Calculated properties

Formula; Case; Method; Remark; E_B of occupied level 1 (numbered from the HOMO, degenerate levels grouped) [eV]; E_B of occupied level 2 (numbered from the HOMO, degenerate levels grouped) [eV]; E_B of occupied level 3 (numbered from the HOMO, degenerate levels grouped) [eV]; E_B of occupied level 4 (numbered from the HOMO, degenerate levels grouped) [eV]; E_B of occupied level 5 (numbered from the HOMO, degenerate levels grouped) [eV]; E_B of occupied level 6 (numbered from the HOMO, degenerate levels grouped) [eV]
gaseous SnF; name: tin monofluoride; G0W0@ωB97X-D3(BJ)//ωB97X-D3(BJ); not checked against measurements; 7.2; 11.7; 12.4; 13.6; 13.9; 15.8